First-principles data

| compound | system | theory | remark | EB(Al 2p3/2) − EB(substrate Al 2p3/2) [eV] |
|---|---|---|---|---|
| bare amorphous Al2O3 | surface Al atom (bonded to 3 O, and to C of the adsorbate; 0.2 Å below the adsorbate-free surface's top heavy atom) beside reacted AlMe3 (split into C2H6Al (on Al and O) and CH3 (on Al)), coverage 0.90 per nm² | HSE06 ΔSCF on r2SCAN+rVV10 geometries | its lab check passed, but had no case like this; one small patch, and a learned potential made the glass; other products may be lower | 0.37 |
| clean RuAl(110) surface | surface Al atom (bonded to 6 Ru and 3 Al, and to Ru of the adsorbate; 0.1 Å above the adsorbate-free surface's top heavy atom) beside intact adsorbed Ru(EtCp)2, coverage 1.00 per nm² | PBEsol ΔSCF on r2SCAN+rVV10 geometries | its lab check passed, but had no case like this; partly dissociated, with a bond stretched by over 18%; at best metastable, as a reacted form is lower | 0.30 |